Computed values

intermetallic CaNi$_{4}$Sn$_{6}$ (001) in I$\bar{4}$2m, no. 121, t$_{film}$ = 4.7 Å; GAM; density of states within about 0.2 eV of the Fermi level 0.677 states/eV per atom
Cd$_{5}$SSe$_{3}$Te in R3m, no. 160; PET-MAD-S 1.6 (machine-learned potential); elastic constant C44 13.48 GPa; Poisson's ratio (Hill average) 0.352; longitudinal speed of sound in a polycrystal 3.521 km/s; transverse speed of sound in a polycrystal 1.682 km/s; elastic Debye temperature 182.7 K